Simulation summary

- SiO2 (amorphous, surface OH: 4.1 nm⁻²), band of the bend of OH bonded to Si (the highest in wavenumber of 3 such; one mode per cell), 1.5 nm² cell: DFT (PBEsol) (remark: not checked against measurements; one small patch, and a learned potential made the glass; rough, from few k-points) absolute IR intensity A per cell (E ∥ surface, both directions summed) 200 km/mol